LDA gives W substituting for Zr in HfZrCN (P3m1) (25% W) a density of states within about 0.4 eV of the Fermi level of 0.269 states/eV per atom.

GGA-PBE gives a nitrogen atom occupying an oxygen lattice site in IrO2 (P42/mnm, tetragonal) (site fraction 1/16) a density of states within about 0.4 eV of the Fermi level of 0.465 states/eV per atom.

r²SCAN gives a gallium atom occupying a silicon lattice site in C11b WSi2 (site fraction 1/18) (remark: doubtful) a density of states within about 0.4 eV of the Fermi level of 0.156 states/eV per atom.

GGA-PBEsol predicts that a neutral aluminum monovacancy (11-fold site) in Pt2Al3 (P-3m1, trigonal) (biaxially strained by -0.8% in the (0001) plane, cell of 30 atoms) has a density of states within about 0.4 eV of the Fermi level of 0.258 states/eV per atom.

r2SCAN+D3(BJ) predicts that a neutral tin monovacancy (site 1 of 3) in Ag12Sn3Sb (Pmm2, orthorhombic) (32 atoms/cell) has a density of states within about 0.4 eV of the Fermi level of 0.274 states/eV per atom.

vdW-DF gives an iron atom occupying a nickel lattice site in PtNiTe2 (R3m, rhombohedral) (doped with 25% iron and biaxially strained by +1% in the (0001) plane) a density of states within about 0.4 eV of the Fermi level of 0.613 states/eV per atom, a spin polarisation near the Fermi level of -11.69 %, a net spin moment of the cell of 2.391 μB and a largest spin moment on one atom of 2.545 μB.

LDA predicts that an antimony atom occupying a nickel lattice site in tetragonal spinel NiCr2O4 (site fraction 1/4) has a density of states within about 0.4 eV of the Fermi level of 0.484 states/eV per atom, a spin polarisation near the Fermi level of 92.25 %, a net spin moment of the cell of 18.98 μB and a largest spin moment on one atom of 2.725 μB.

LDA gives Pt2SSe3 (P3m1, trigonal) a density of states within about 0.4 eV of the Fermi level of 0.241 states/eV per atom.

r²SCAN gives an arsenic atom occupying a selenium lattice site in HfTiS2Se2 (P2/m, monoclinic) (dopant: As, 12.5%) a density of states within about 0.4 eV of the Fermi level of 0.199 states/eV per atom.

GGA-PBEsol predicts that an aluminum atom occupying a silicon lattice site in YNi2Si2 (I4/mmm, tetragonal) (site fraction 1/10) has a density of states within about 0.4 eV of the Fermi level of 0.613 states/eV per atom.

GGA-PBEsol predicts that a neutral P vacancy (next to 2 In and 4 Y) in Y3InP4 (Pm-3m) (32-atom cell) has a density of states within about 0.4 eV of the Fermi level of 0.258 states/eV per atom.

PW91 predicts that Sn2AuAg4In5 (Cm, monoclinic) has a density of states within about 0.4 eV of the Fermi level of 0.406 states/eV per atom.

LDA predicts that Si7C4Ge3 (R3m, rhombohedral) has a density of states within about 0.4 eV of the Fermi level of 0.209 states/eV per atom.

GFN1-xTB (tight binding) predicts that a neutral niobium monovacancy (site 3 of 3) in NbSSe (P-6m2, hexagonal) (36 atoms/cell) has a density of states within about 0.4 eV of the Fermi level of 1.102 states/eV per atom.

GGA-PBEsol predicts that a neutral nickel monovacancy in CoPt2Ni (P2/m, monoclinic) (32 atoms/cell) has a density of states within about 0.4 eV of the Fermi level of 1.298 states/eV per atom, a spin polarisation near the Fermi level of -44.92 %, a net spin moment of the cell of 26.25 μB and a largest spin moment on one atom of 1.989 μB.

GGA-PBEsol gives an antimony atom occupying a silicon lattice site (site 2 of 3) in Pt4GeSi3 (Pm, monoclinic) (site fraction 1/12) a density of states within about 0.4 eV of the Fermi level of 0.270 states/eV per atom.

r2SCAN+SOC predicts that a lanthanum atom occupying an yttrium lattice site in B1 YP (site fraction 1/16) (remark: doubtful: the k-mesh, or the interpolation on it, may be too coarse) has a density of states within about 0.4 eV of the Fermi level of 0.073 states/eV per atom.

GGA-PBE predicts that a zinc atom occupying a cobalt lattice site in RhCoAl2 (P4/mmm, tetragonal) (dopant: Zn, 12.5%) has a density of states within about 0.4 eV of the Fermi level of 0.389 states/eV per atom, a spin polarisation near the Fermi level of 5.19 %, a net spin moment of the cell of 1.033 μB and a largest spin moment on one atom of 0.366 μB.

GFN1-xTB (tight binding) predicts that CuTi2S4 (I41/amd, tetragonal) has a density of states within about 0.4 eV of the Fermi level of 1.013 states/eV per atom.

r²SCAN gives Zr3Ag (P4/mmm, tetragonal) (-1% biaxial strain in the (001) plane) a density of states within about 0.4 eV of the Fermi level of 1.164 states/eV per atom.

vdW-DF2 gives an aluminum atom occupying an iron lattice site (site 5 of 6) in Fe3CoPdNi (P4mm, tetragonal) (dopant: Al, 16.7%) a density of states within about 0.4 eV of the Fermi level of 0.830 states/eV per atom, a spin polarisation near the Fermi level of -57.65 %, a net spin moment of the cell of 17.95 μB and a largest spin moment on one atom of 2.937 μB.

GGA-PBEsol predicts that Zr3C2N (P-31m) has a density of states within about 0.4 eV of the Fermi level of 0.334 states/eV per atom.

GGA-PBE predicts that TaNb2N3 (Pmn21, orthorhombic) has a density of states within about 0.4 eV of the Fermi level of 0.104 states/eV per atom.

GGA-PBE predicts that Sr2CuO3 (Immm, orthorhombic) has a density of states within about 0.4 eV of the Fermi level of 0.123 states/eV per atom.

SCAN predicts that Hf3TiN4 (R-3m, rhombohedral) has a density of states within about 0.4 eV of the Fermi level of 0.322 states/eV per atom.

LDA gives Ta6CN2 (P312, trigonal) a density of states within about 0.4 eV of the Fermi level of 0.304 states/eV per atom.

GGA-PBEsol gives a hafnium atom occupying a zirconium lattice site in Zr3C2 (R-3c, rhombohedral) (dopant: Hf, 8.33%) a density of states within about 0.4 eV of the Fermi level of 0.600 states/eV per atom.

r²SCAN gives an oxygen atom occupying a nitrogen lattice site (site 3 of 3) in HfNb5N6 (P-6m2, hexagonal) (dopant: O, 5.56%) a density of states within about 0.4 eV of the Fermi level of 0.234 states/eV per atom.

r²SCAN gives a phosphorus atom occupying a germanium lattice site (next to 4 Sn) in Sn3Ge2Si (P3m1, trigonal) (dopant: P, 25%) a density of states within about 0.4 eV of the Fermi level of 0.171 states/eV per atom.

LDA predicts that an indium atom occupying a molybdenum lattice site (12-fold site) in Ta2Mo2S5Te3 (Cm, monoclinic) (dopant: In, 12.5%) (remark: doubtful: the average over energy may be far from the value at the Fermi level itself, and can even change the other way) has a density of states within about 0.4 eV of the Fermi level of 0.417 states/eV per atom.

GGA-PBEsol gives a neutral phosphorus-on-thallium antisite defect in TlAuP2 (R3m, rhombohedral) (28 atoms/cell) a density of states within about 0.4 eV of the Fermi level of 0.500 states/eV per atom.

PW91 gives hcp Mg a density of states within about 0.4 eV of the Fermi level of 0.389 states/eV per atom.